Computed values

Formula; Symmetry; System; Functional; Remark; Surface energy σ [J/m2]
Ag3Cd; P63/mmc; (0001) surface, 7.1 Å film; MACE-MPA-0 (machine-learned potential); -; 0.65
fcc La; Fm3̄m; (001) surface, 10.3 Å thin film; r2SCAN; -; 0.76
TaNbN₂; Imm2; (100) surface, 7.2 Å thin film; optB88-vdW; doubtful: it includes the strain energy of another functional's geometry; 3.62
In₂Al₃AsSb₄; R3m; (112̄0) surface, 6.7 Å thin film; PBE; -; 0.44
MgHg₄Te₅; I4̄m2; (100) surface, 4.6 Å thin film; PBEsol; -; 0.18
L10 MnGa; P4/mmm; (110) surface, 5.7 Å film; PBE; doubtful: it includes the strain energy of another functional's geometry; 1.39
MgTiO₃; C2/m; (100) surface, 19.0 Å thin film; PBE+U; doubtful: it includes the strain energy of another functional's geometry; 0.34
HfTa₂C₃; Immm; (001) surface, 4.8 Å thin film; PBEsol; doubtful: it includes the strain energy of another functional's geometry; 4.17
MgCdS2; R3m; (11-20) surface, 4.1 Å film; r2SCAN; -; 0.48
cristobalite-type BAsO4; I-4; (100) surface, 4.5 Å film; PBE; doubtful: it includes the strain energy of another functional's geometry; 1.27
TiCo; Pm3̄m; (110) surface, 6.2 Å thin film; LDA; doubtful: it includes the strain energy of another functional's geometry; 2.31
BaCaF₄; R3̄m; (112̄0) surface, 8.3 Å thin film; optB88-vdW; doubtful: it includes the strain energy of another functional's geometry; 0.54